O12SbSc6 (space group R-3, #148)
functional: r2SCAN
rms vibrational amplitude of scandium along a single axis at T = 0 K: 0.044 angstrom
rms vibrational amplitude of antimony along a single axis at T = 0 K: 0.029 angstrom
rms vibrational amplitude of oxygen along a single axis at T = 0 K: 0.056 angstrom

Mn2O4Sn (space group Imma, #74)
functional: r2SCAN+U
rms vibrational amplitude of manganese along a single axis at T = 0 K: 0.044 angstrom
rms vibrational amplitude of tin along a single axis at T = 0 K: 0.031 angstrom
rms vibrational amplitude of oxygen along a single axis at T = 0 K: 0.054 angstrom

Sc4N2S3 (space group C2/m)
functional: r2SCAN
rms vibrational amplitude of scandium along a single axis at T = 0 K: 0.043 angstrom
rms vibrational amplitude of nitrogen along a single axis at T = 0 K: 0.054 angstrom
rms vibrational amplitude of sulfur along a single axis at T = 0 K: 0.050 angstrom

AlMoO6V (space group P42nm, #102)
functional: r2SCAN+U
rms vibrational amplitude of aluminum along a single axis at T = 0 K: 0.044 angstrom
rms vibrational amplitude of vanadium along a single axis at T = 0 K: 0.040 angstrom
rms vibrational amplitude of molybdenum along a single axis at T = 0 K: 0.033 angstrom
rms vibrational amplitude of oxygen along a single axis at T = 0 K: 0.052 angstrom

CCa4N4 (space group Pnma, #62)
functional: r2SCAN
rms vibrational amplitude of calcium along a single axis at T = 0 K: 0.048 angstrom
rms vibrational amplitude of carbon along a single axis at T = 0 K: 0.061 angstrom
rms vibrational amplitude of nitrogen along a single axis at T = 0 K: 0.066 angstrom

Ga2Te5 (space group I4/m, #87)
functional: r2SCAN+rVV10
rms vibrational amplitude of gallium along a single axis at T = 0 K: 0.046 angstrom
rms vibrational amplitude of tellurium along a single axis at T = 0 K: 0.041 angstrom

NaAl(CO3)(OH)2 (space group Imma, #74)
functional: r2SCAN
rms vibrational amplitude of sodium along a single axis at T = 0 K: 0.070 angstrom
rms vibrational amplitude of aluminum along a single axis at T = 0 K: 0.047 angstrom
rms vibrational amplitude of hydrogen along a single axis at T = 0 K: 0.125 angstrom
rms vibrational amplitude of carbon along a single axis at T = 0 K: 0.052 angstrom
rms vibrational amplitude of oxygen along a single axis at T = 0 K: 0.059 angstrom

Mn3Cr4CmO12 (space group Im-3, #204)
functional: r2SCAN+U
rms vibrational amplitude of manganese along a single axis at T = 0 K: 0.040 angstrom
rms vibrational amplitude of chromium along a single axis at T = 0 K: 0.034 angstrom
rms vibrational amplitude of curium atoms along a single axis at 0 K: 0.029 angstrom
rms vibrational amplitude of oxygen along a single axis at T = 0 K: 0.053 angstrom

CuLa3O2S3 (space group Pnma, #62)
functional: r2SCAN
rms vibrational amplitude of lanthanum along a single axis at T = 0 K: 0.034 angstrom
rms vibrational amplitude of copper along a single axis at T = 0 K: 0.050 angstrom
rms vibrational amplitude of oxygen along a single axis at T = 0 K: 0.057 angstrom
rms vibrational amplitude of sulfur along a single axis at T = 0 K: 0.052 angstrom

CaSe2Sr (space group R-3m, #166)
functional: r2SCAN+rVV10
rms vibrational amplitude of strontium along a single axis at T = 0 K: 0.042 angstrom
rms vibrational amplitude of calcium along a single axis at T = 0 K: 0.052 angstrom
rms vibrational amplitude of selenium along a single axis at T = 0 K: 0.043 angstrom

H6K2N3Na (space group P42/m, #84)
functional: r2SCAN
rms vibrational amplitude of potassium along a single axis at T = 0 K: 0.069 angstrom
rms vibrational amplitude of sodium along a single axis at T = 0 K: 0.071 angstrom
rms vibrational amplitude of nitrogen along a single axis at T = 0 K: 0.084 angstrom
rms vibrational amplitude of hydrogen along a single axis at T = 0 K: 0.173 angstrom

Ba4Mn3O7(BO3) (space group Amm2)
functional: r2SCAN+U
rms vibrational amplitude of barium along a single axis at T = 0 K: 0.034 angstrom
rms vibrational amplitude of manganese along a single axis at T = 0 K: 0.037 angstrom
rms vibrational amplitude of boron along a single axis at T = 0 K: 0.057 angstrom
rms vibrational amplitude of oxygen along a single axis at T = 0 K: 0.063 angstrom

F6TiZn (space group R-3, #148)
functional: r2SCAN
rms vibrational amplitude of zinc along a single axis at T = 0 K: 0.043 angstrom
rms vibrational amplitude of titanium along a single axis at T = 0 K: 0.041 angstrom
rms vibrational amplitude of fluorine along a single axis at T = 0 K: 0.067 angstrom

Cl6Cs2LiSc (space group R-3m, #166)
functional: r2SCAN+rVV10
rms vibrational amplitude of cesium along a single axis at T = 0 K: 0.049 angstrom
rms vibrational amplitude of lithium along a single axis at T = 0 K: 0.106 angstrom
rms vibrational amplitude of scandium along a single axis at T = 0 K: 0.049 angstrom
rms vibrational amplitude of chlorine along a single axis at T = 0 K: 0.063 angstrom

Bi2IO4Y (space group P4/mmm, #123)
functional: r2SCAN
rms vibrational amplitude of yttrium along a single axis at T = 0 K: 0.037 angstrom
rms vibrational amplitude of bismuth along a single axis at T = 0 K: 0.030 angstrom
rms vibrational amplitude of oxygen along a single axis at T = 0 K: 0.057 angstrom
rms vibrational amplitude of iodine along a single axis at T = 0 K: 0.044 angstrom

BeO (space group P63/m)
functional: r2SCAN
rms vibrational amplitude of beryllium along a single axis at T = 0 K: 0.057 angstrom
rms vibrational amplitude of oxygen along a single axis at T = 0 K: 0.049 angstrom